LaAgMoWO8 (space group I-4, No. 82) | PET-OMAD-S (machine-learned potential) | incompressibility: 76 GPa
Zn2PBr (space group I-42d, No. 122) | PET-OMat-S (machine-learned potential) | incompressibility: 38 GPa
CsLi2SeCl (space group I4mm, No. 107) | vdW-DF2 | incompressibility: 22 GPa
Ti5C2N3 (space group P-6m2, No. 187) | PBEsol | incompressibility: 255 GPa